WTi2 (space group P-3m1)
functional: OFR2
theoretical band-gap energy: 0.00 eV

SnNa2STe2 (space group P3m1)
functional: PBEsol
remark: without LO-TO splitting
highest optical phonon frequency at Γ: 233 cm^-1

NiPt3Mn4 (space group P4/mmm)
functional: r2SCAN
net magnetic moment μ: 2.28 μB per atom

AgSeO3 (space group P-1)
functional: LDA+U
remark: doubtful: the gap is so narrow that the bands may be crossed or inverted
theoretical E_g^dir: 0.329 eV

PdMo4Si5 (space group P4/mmm)
functional: PET-MAD-S 1.6 (machine-learned potential)
average volume per atom: 13.8 Å3/atom

PtTa (space group P4/mmm)
functional: EAM (force field)
remark: doubtful: it relaxed to a cell whose proportions differ from the given one's by over 8%
lowest optical-branch frequency at the BZ center (negative for an imaginary mode): 70.25 cm^-1

InTi2N (space group P6_3/mmc)
functional: HSE06
density of states within about 0.2 eV of the Fermi energy: 0.385 states/eV per atom

ZrNi2P2 (space group I4/mmm), +0.5% biaxial strain in the (100) plane
functional: PBEsol+DMFT
largest screened d-shell local moment in the paramagnetic phase: 0.011 Bohr magnetons
largest unscreened (instantaneous) d-shell local moment: 0.953 Bohr magnetons
m*/m_band: 1.078